DFT results

Crystal; System; Method; Remark; Result
alpha-cristobalite SiO2 (101) surface carrying 4.9 × 10¹⁴ single silanols/cm²; band of the bend of OH bonded to Hf and Si (one mode per cell) at the reacting site before the step O-HfBr3* + H2O → O-HfBr2(OH)* + HBr (earlier: HfBr4 binds at O-H and loses Br as HBr), cell covering 1.6 square nanometres; GGA-PBEsol; not checked against measurements; infrared intensity (per cell, field normal to the surface) 110 km/mol
otherwise H-covered Si(001)-2×1; band of the rock of SiH3 bonded to Ge (2 modes per cell) at the reacting site after the step SiH3CH3(g) → SiH3* + CH3* (at the two atoms of one dimer (bare Ge and bare Ge)), 2.4 nm² cell; rev-vdW-DF2; "not checked against measurements; the product may have lower forms"; infrared intensity (per cell, field normal to the surface) 0.7 km/mol
Si0.5Ge0.5(100), with OH on each dimer's Si and H on its Ge, on alternate sides of the row; band of the O-H stretch of OH bonded to Si (4 modes per cell), 1.2 nm² cell; r²SCAN+rVV10; "not checked against measurements; one random arrangement of the alloy"; infrared intensity (per cell, field normal to the surface) 70 km/mol
hydroxylated monoclinic HfO2(-111), with 2.3 terminal OH and 2.3 bridging OH per nm²; "band of the twist of CH2 bonded to Al and C (mixed with the rock of CH3 bonded to C; one mode per cell) at the reacting site after the step O-H* + AlEt3 → O-AlEt2* + C2H6, 1.3 nm² cell"; rev-vdW-DF2; "not checked against measurements; the product may have lower forms"; infrared intensity (per cell, field normal to the surface) 0.4 km/mol
(0001) face of beta-Si3N4 carrying 6.0 NH2 sites and 6.0 NH sites per nm²; band of the symmetric N-H stretch of weakly hydrogen-bonded NH2 bonded to Si (7 modes per cell) at the reacting site before the step N-H* + HfI4 → N-HfI3* + HI, cell covering 1.5 square nanometres; r²SCAN+rVV10; not checked against measurements; infrared intensity (per cell, field normal to the surface) 0.0 km/mol
clean W(110) surface; "band of the scissor of CH2 bonded to C and Ru (mixed with the C-C stretch of CH2 bonded to C and Ru; 2 modes per cell) at the reacting site after the step Ru(dmbd)(CO)3 → Ru(dmbd)(CO)2* + CO* (dmbd = 2,3-dimethylbutadiene), cell covering 1.1 square nanometres"; rev-vdW-DF2; "not checked against measurements; the product may have lower forms"; infrared intensity (per cell, field normal to the surface) 0.5 km/mol
clean AlAs(110); "band of the Al-As stretch of AsH bonded to Al and C (mixed with the motion of the slab's own bonds; one mode per cell) at the reacting site after the step AsH2C(CH3)3(g) → AsHC(CH3)3* + H* (at two bonded surface atoms (bare Al and bare As)), cell covering 1.4 square nanometres"; r²SCAN+rVV10; "not checked against measurements; the product may have lower forms"; infrared intensity (per cell, field normal to the surface) 6.4 km/mol
clean Rh(111) surface; "band of the bend of CH bonded to two C and Co (mixed with the C-C stretch of CH bonded to two C and Co; the 4th highest in wavenumber of 6 such; 2 modes per cell) at the reacting site after the step CoCp(CO)2 → Co(C5H5)(CO)* + CO*, cell covering 1.0 square nanometres"; rev-vdW-DF2; "not checked against measurements; the product may have lower forms"; infrared intensity (per cell, field normal to the surface) 0.4 km/mol
hydroxylated monoclinic ZrO2(-111) slab carrying 4.5 bridging OH groups per square nanometer; "band of the Hf-O stretch of O bonded to Hf and three Zr (mixed with the Zr-O stretch of O bonded to Hf and three Zr; Hf-O stretch of OH bonded to Hf and two Zr; one mode per cell) at the reacting site after the step O-HfCl3* + H2O → O-HfCl2(OH)* + HCl (earlier: HfCl4 binds at O-H and loses Cl as HCl), cell covering 1.3 square nanometres"; r²SCAN+rVV10; "not checked against measurements; the product may have lower forms; less sure, as it couples to atoms that were held"; infrared intensity (per cell, field normal to the surface) 2.9 km/mol
amorphous InGaZnO4 with 6.9 OH/nm²; band of the O-H stretch of OH bonded to Ga and In (one mode per cell) at the reacting site before the step O-H* + WF6 → O-WF5* + HF, cell covering 1.2 square nanometres; rev-vdW-DF2; "not checked against measurements; one small patch, and a learned potential made the glass"; infrared intensity (per cell, field normal to the surface) 11 km/mol
clean Ir(111) surface; "band of the twist of NH2 bonded to two Ir (the lower in wavenumber of 2 such; one mode per cell) at the reacting site after the step N2H4 → NH2* + NH2* (N2H4 dissociates at its N-N bond), cell covering 1.0 square nanometres"; GGA-PBEsol; "not checked against measurements; the product may have lower forms"; infrared intensity (per cell, field normal to the surface) 0.0 km/mol
OH-functionalized 4H-SiC(0001) with one group per top-layer Si atom; "band of the O-H stretch of hydrogen-bonded OH bonded to Si (the 2nd highest in wavenumber of 3 such; one mode per cell) at the reacting site after the step O-H* + HfCl4 → O-HfCl3* + HCl, cell covering 1.0 square nanometres"; GGA-PBEsol; "not checked against measurements; an idealized termination; the product may have lower forms; rough, from few k-points"; infrared intensity (per cell, summed over both in-plane directions) 520 km/mol
clean Mo(110) surface; band of the antisymmetric deformation of CH3 bonded to In (2 modes per cell) at the reacting site after the step InMe3 → InMe2* + Me*, cell covering 1.1 square nanometres; r²SCAN+rVV10; "not checked against measurements; the product may have lower forms"; infrared intensity (per cell, field normal to the surface) 0.1 km/mol
AlN(10-10) with all Al on-top sites singly occupied by OH and all N on-top sites by H; band of the antisymmetric Al-N stretch of NH bonded to three Al (one mode per cell) at the reacting site before the step O-H* + HfCl4 → O-HfCl3* + HCl, cell covering 0.9 square nanometres; rev-vdW-DF2; "not checked against measurements; less sure, as it couples to atoms that were held"; infrared intensity (per cell, field normal to the surface) 1.1 km/mol
hydroxylated α-Al2O3(0001), with 15.3 bridging OH per nm²; "band of the rock of CH3 bonded to N (the 3rd highest in wavenumber of 3 such; 2 modes per cell) at the reacting site before the step O-H* + O-SiMe2(NMe2)* → (O)2SiMe2* + HNMe2 (earlier: SiMe2(NMe2)2 binds at O-H and loses NMe2 as HNMe2), 1.4 nm² cell"; GGA-PBEsol; not checked against measurements; infrared intensity (per cell, field normal to the surface) 0.0 km/mol
clean Ru(0001) surface; "band of the antisymmetric deformation of CH3 bonded to Ru and Si (the lower in wavenumber of 2 such; 2 modes per cell) at the reacting site before the step SiMe3* → SiMe2* + Me* (earlier: SiMe3(NMe2) dissociates at its bond to NMe2), cell covering 1.0 square nanometres"; GGA-PBEsol; not checked against measurements; infrared intensity (per cell, field normal to the surface) 0.0 km/mol
uncovered wz-ZnO(10-10) slab; "band of the Zn-O stretch of O bonded to Mo and Zn (mixed with the Zn-O stretch of O bonded to Mo and three Zn; one mode per cell) at the reacting site after the step MoO2Cl2 → MoO2Cl* + Cl*, cell covering 1.3 square nanometres"; GGA-PBEsol; "not checked against measurements; the product may have lower forms"; infrared intensity (per cell, field normal to the surface) 16 km/mol